Simulation summary

reaction cyclo[CCCHCHCHCH]* → cyclo[CCCCHCHCH]* + H* on Si-terminated tetragonal WSi2(112) precovered with 14.5 Si per nm², A = 1.24 nm² / rev-vdW-DF2 (remark: this method missed its lab check on clean surfaces' barriers; the surface itself rearranges; an adsorbed state may be short-lived; the barrier may be far too high, as the path may not begin at the reactant's lowest pose; the search may have missed a lower arrangement of the layer) / forward activation barrier from the adsorbed reactant: 2.17 eV
SiHCl3 at the mono-H-terminated Si(110) surface, one H per topmost Si, molecular adsorbate, areal density 0.80 nm⁻² / r2SCAN+rVV10 / E_def,surf: 0.00 eV / molecular deformation energy on adsorption: 0.00 eV / interaction energy between the distorted adsorbate and distorted surface: -0.28 eV / ΔE_c,nl on adsorption (nonlocal dispersion term): -0.22 eV / ΔE_ZPE on adsorption: 0.01 eV / highest harmonic wavenumber of the adsorbate: 2300 1/cm
ordered AlSb0.5As0.5 [P-4m2], tungsten dopant on an aluminum site, ordered phase of the alloy / DD-RSH-CAM / ZPL (h⁺ capture at q = 0): 0.74 eV / reorganisation energy λ for hole capture by a centre of charge 0: 0.23 eV / mean phonon energy of the q → q + 1 hole-capture transition with q = 0: 26 meV / lower limit of the Huang-Rhys parameter for hole capture at q = 0: 8.9 / classical barrier ΔE_b for non-radiative hole capture in the 0 charge state: 0.29 eV / photoluminescence peak energy for radiative recombination of a valence-band hole with the defect in charge state 0: 0.51 eV
a-SiO2 terminated by OH at an areal density of 4.1 nm⁻², band of the twist of CH2 bonded to C and N (mixed with the wag of CH2 bonded to C and N; the higher in wavenumber of 2 such; one mode per cell) at the reacting site before the step O-H* + (O)2Hf(NEtMe)2* → (O)3Hf(NEtMe)* + HNEtMe (earlier: Hf(NEtMe)4 binds at O-H and loses NEtMe as HNEtMe, then the grafted group loses NEtMe as HNEtMe to another O-H), simulation cell of 1.5 nm² / r2SCAN+rVV10 (remark: such values missed their lab check in r2SCAN+rVV10; one small patch, and a learned potential made the glass) / harmonic vibrational frequency: 1333 1/cm
Co [P63/mmc], under a constant hydrostatic pressure of 4 GPa, in shear on (0001) along [1-100], other stresses relaxed, stress and strain counted from the hydrostatic state / DFT (PBEsol) / ε_⊥ (normal to the slip plane) at shear strain γ = 1.4%: 0.0 % / ε_⊥ (normal to the slip plane) at shear strain γ = 3.5%: 0.1 % / ε_⊥ (normal to the slip plane) at shear strain γ = 7%: 0.3 % / ε_⊥ (normal to the slip plane) at shear strain γ = 8.8%: 0.5 % / ε_⊥ (normal to the slip plane) at shear strain γ = 9.5%: 0.5 % / ε_⊥ (normal to the slip plane) at shear strain γ = 10.5%: 0.6 %
aqueous Cd-Se scission with HCl as the etching species (Cd(OH)(H2O)2-SeH cluster for CdSe), 1 M pre-complexed etchant, +3 explicit H2O, new metal-ligand bond forms first / ωB97M-V/C-PCM//B3LYP-D4 (remark: this method missed its lab check; the change with temperature is unreliable; the metal has fewer neighbors than in many solids, so may react far more easily than its film; the metal may hold too few waters; ωB97M-V's barriers on metals are below measured ones) / lg(k/s⁻¹) per bond from Eyring theory at 80 °C and c(preassociated etchant) = 1 mol/L: 5.8
gaseous CH3SiHClSiCl(CH3)CH3 / ωB97X-D3(BJ) / dipole moment: 0.79 D
the third intermediate in the aqueous cleavage of the Si-N bond of Si(NHSiH3)(NH2)2-NHSiH3 (a cluster model of silicon nitride) by HF2⁻ with NH4⁺, 3 further explicit waters, etchant at 1 mol/L, its parts already together, associative path; at this point: adduct / ωB97M-V/SMD//B3LYP-D4 / Si-N Wiberg bond order (bond to the leaving group): 0.62 / IAO charge on the central Si atom: 1.79 e / charge of the departing N atom in the intrinsic atomic orbital basis: -1.16 e
C-type Y2O3, silicon–hydrogen defect pair (Si_Y–H_i), charge +1, spin 1/2, on the Y site with 6 O at a mean 2.28 Å, about C1 symmetry, nucleus: O with 3 Y at 2.20 Å, 2.9 Å from the atom with the most spin / HSE06 hybrid DFT (remark: this charge is never the stable one) / ¹⁷O principal hyperfine coupling constant (smallest in magnitude): -15.1 MHz / intermediate-magnitude principal value of the ¹⁷O hyperfine tensor: -15.2 MHz / ¹⁷O principal hyperfine coupling constant (largest in magnitude): -29.4 MHz / core contribution to the ¹⁷O Fermi contact term: 3.59 MHz
AlH2(CH3O) on the Al-terminated (110) surface of D0₂₃ ZrAl3 / optB88-vdW//rev-vdW-DF2 (remark: the same calculation in rev-vdW-DF2 missed its lab check) / chemisorption or physisorption energy (negative if bound): -2.48 eV / E_form using solid Al and CH4, H2O and H2 gases as references: -1.47 eV
diffusion of the interstitial O in bulk C54 TiSi2 / rev-vdW-DF2 (remark: the same calculation in r2SCAN missed its lab check) / diffusion barrier: 0.37 eV
single Re atom on unsupported 1H-phase WSe2 monolayer with one substitutional O at an upper-face Se site, saddle-point geometry for through-sheet diffusion / r2SCAN+rVV10 / Δz from the sheet mid-plane (positive upward): -0.13 Å / net Bader charge of Re: 0.55 e / m_Hirshfeld(Re): 0.40 μB / N↑ − N↓: 1 μB / closest Re–O distance: 2.23 Å / closest Re–W distance: 2.44 Å